compound, case, method, remark, thermochemical threshold energy at 0 K [eV]
gas-phase ion-pair formation e⁻ + BMe(NH2) → BMe⁺ + NH2⁻ + e⁻, -, r²SCAN-D4//ωB97X-D3(BJ), not checked against measurements, 12.66
the gas-phase dissociative ionization e⁻ + AcOEt → OEt⁺ (rearranged) + CH3CO + 2 e⁻, parent molecule: ethyl acetate, PBE0-D3(BJ)//ωB97X-D3(BJ), -, 10.47
HCHO⁺ + H + 2e⁻ channel in electron ionization of gaseous OCH3, parent molecule: methoxy radical, r²SCAN-D4//ωB97X-D3(BJ), not checked against measurements, 11.71
gas-phase dissociative electron attachment e⁻ + Cu(acac)(SMe2) → Cu(acac)⁻ + Me2S, acac: acetylacetonato, B2GP-PLYP-D3(BJ)//ωB97X-D3(BJ), not checked against measurements, 1.12